DFT results

YAuAgAl in #216 by WC -> density of states within about 0.2 eV of the Fermi level 0.381 states/eV per atom, mean Fermi velocity 6.908 10⁵ m/s
InAu2Sb in R-3m, +0.8% uniaxial strain along [1-100] by DFT-HSE06 -> density of states within about 0.2 eV of the Fermi level 0.389 states/eV per atom, mean Fermi velocity 12.20 10⁵ m/s, energy relative to the unstrained cell -0.061 meV/atom, uniaxial stress, positive in tension -0.042 GPa
CuAgIn₄ in #123, constrained to the AuAgIn₄ lattice by LAK -> density of states within about 0.2 eV of the Fermi level 0.358 states/eV per atom
HfAu5Al4 in P4/mmm, on the lattice of HfIr5Al4 by LDA (VWN) -> density of states within about 0.2 eV of the Fermi level 0.359 states/eV per atom
Ti₂W in #139, (001) in-plane biaxial strain of -1.5% by DFT-PBEsol -> density of states within about 0.2 eV of the Fermi level 1.636 states/eV per atom, mean Fermi velocity 2.810 10⁵ m/s, energy relative to the unstrained cell 4.709 meV/atom, mean in-plane stress, positive in tension -3.529 GPa
Ti₄ZnSiC₂ in #187 by mBEEF -> density of states within about 0.2 eV of the Fermi level 0.448 states/eV per atom
Ti₂Mo₂C₃ in #12 by DFT-PBEsol -> density of states within about 0.2 eV of the Fermi level 0.367 states/eV per atom
ZrNiGeSi in Pmn21 by r2SCAN+SOC -> density of states within about 0.2 eV of the Fermi level 0.257 states/eV per atom
MgIr₂Ga in #123 by DFT (LDA) -> density of states within about 0.2 eV of the Fermi level 0.294 states/eV per atom, mean Fermi velocity 8.242 10⁵ m/s
Ti4ZrN4 in I4/m, -4.5% biaxial strain in the (001) plane by rev-vdW-DF2 (remark: doubtful: the average over energy may be far from the value at the Fermi level itself, and can even change the other way) -> density of states within about 0.2 eV of the Fermi level 0.443 states/eV per atom
Li₅Pd in #189 by DFT-PBEsol -> density of states within about 0.2 eV of the Fermi level 0.343 states/eV per atom
Au3InSb2 in I4/mmm by DFT-HSE06 -> density of states within about 0.2 eV of the Fermi level 0.313 states/eV per atom
Ba2TiSnSe6 in Fm-3m by TPSS (remark: doubtful) -> density of states within about 0.2 eV of the Fermi level 0.414 states/eV per atom
TiSnSe4 in C2/m by HSEsol+SOC -> density of states within about 0.2 eV of the Fermi level 0.229 states/eV per atom
MoTaSe4 in P-6m2, on the lattice of MoVSe4 by DFT (LDA) -> density of states within about 0.2 eV of the Fermi level 0.479 states/eV per atom
VSi2C3 in P3m1 by DFT-PBEsol -> density of states within about 0.2 eV of the Fermi level 0.466 states/eV per atom, spin polarisation near the Fermi level -3.25 %, shear modulus (Hill average) 115.4 GPa, Young's modulus (Hill average) 292.8 GPa, elastic constant C11 429.7 GPa, elastic constant C12 125.4 GPa
LaCu in #166 by MS1 -> density of states within about 0.2 eV of the Fermi level 1.181 states/eV per atom
LaTaNbCu2 in I-4m2 by SCAN -> density of states within about 0.2 eV of the Fermi level 1.234 states/eV per atom
WPtAu in #129 by DFT-PBEsol -> density of states within about 0.2 eV of the Fermi level 0.440 states/eV per atom, shear modulus (Hill average) 67.53 GPa, Young's modulus (Hill average) 185.4 GPa, elastic constant C11 435.1 GPa, elastic constant C12 137.0 GPa, elastic constant C13 184.0 GPa
RuCo₂Ni₂ in #166 by DFT-r2SCAN -> density of states within about 0.2 eV of the Fermi level 1.050 states/eV per atom, spin polarisation near the Fermi level -35.78 %, largest spin moment on one atom 1.952 μB
Au₃Zn in #65 by r2SCAN+D3(BJ)-ATM+SOC (remark: doubtful: it relaxed to a cell whose proportions differ from the given one's by over 8%) -> density of states within about 0.2 eV of the Fermi level 0.292 states/eV per atom, mean Fermi velocity 9.470 10⁵ m/s
CsCl-type VRu by rev-vdW-DF2 -> density of states within about 0.2 eV of the Fermi level 1.669 states/eV per atom, mean Fermi velocity 2.964 10⁵ m/s
Sn₂PbSi in #122, +2% strain along [110], no Poisson relaxation by DFT-r2SCAN -> density of states within about 0.2 eV of the Fermi level 0.054 states/eV per atom, energy relative to the unstrained cell 3.294 meV/atom, uniaxial stress, positive in tension 1.604 GPa
ordered Mg₀.₅Zn₀.₅Pd in #225 by DFT-PBEsol -> density of states within about 0.2 eV of the Fermi level 0.429 states/eV per atom, mean Fermi velocity 7.015 10⁵ m/s
CaPtSiGe₂ in #107, (110) in-plane biaxial strain of +2.4% by DFT-HSE06 -> density of states within about 0.2 eV of the Fermi level 0.259 states/eV per atom, energy relative to the unstrained cell 10.13 meV/atom, mean in-plane stress, positive in tension 3.555 GPa
Ga₂NSb in #26, uniaxial strain ∥ [100]: -1.2% by DFT (LDA) -> density of states within about 0.2 eV of the Fermi level 0.214 states/eV per atom
NbWAlCu in #25 by DFT-HSE06 -> density of states within about 0.2 eV of the Fermi level 0.466 states/eV per atom, mean Fermi velocity 3.870 10⁵ m/s
Hf₄ZrRh in #123 by PBEsol+SOC -> density of states within about 0.2 eV of the Fermi level 1.057 states/eV per atom
LaScPt2Zn in I-4m2 by r2SCAN+SOC -> density of states within about 0.2 eV of the Fermi level 0.638 states/eV per atom
TaNi5 in Cmmm, -0.75% biaxial strain in the (001) plane by DFT-r2SCAN -> density of states within about 0.2 eV of the Fermi level 0.787 states/eV per atom, energy relative to the unstrained cell 1.289 meV/atom, mean in-plane stress, positive in tension -2.325 GPa
Ti4CoPd in P4/mmm by DFT-HSE06 -> density of states within about 0.2 eV of the Fermi level 0.519 states/eV per atom, spin polarisation near the Fermi level 5.41 %, largest spin moment on one atom 1.651 μB
SrPtSi₂ in #166 by DFT-HSE06 -> density of states within about 0.2 eV of the Fermi level 0.249 states/eV per atom, mean Fermi velocity 8.360 10⁵ m/s